Ca8Ti15SiO40 (space group Cm) | r²SCAN | electronic permittivity by r2SCAN 3.91
petzite (Ag3AuTe2) | r²SCAN | electronic permittivity by r2SCAN 16.81
CdZn2Te3 (space group #9) | r²SCAN | electronic permittivity by r2SCAN 7.79
AgCdInSe3 (space group C2221) | r²SCAN | electronic permittivity by r2SCAN 7.71
zinc-blende ZnSe (space group F-43m) | r²SCAN | electronic permittivity by r2SCAN 6.42 [observed: electronic permittivity = 6.2 (zincblende, 300 K)]
AsO2 (space group #62) | r²SCAN | electronic permittivity by r2SCAN 3.48
YSc2N3 (space group P-3m1) | r²SCAN | electronic permittivity by r2SCAN 10.20
CaMg2Bi2 (space group #164) | r²SCAN | electronic permittivity by r2SCAN 10.77
cubic BaSnO3 | r²SCAN | electronic permittivity by r2SCAN 4.32 [observed: electronic permittivity = 3.39 (single crystal, 298 K, melt-grown, ellipsometry)]
Rb2CdSnTe4 (space group #121) | r²SCAN | electronic permittivity by r2SCAN 6.28
TlGe3SbTe5 (space group #160) | r²SCAN | electronic permittivity by r2SCAN 38.21
CaSi7P10 (space group #1) | r²SCAN | electronic permittivity by r2SCAN 10.23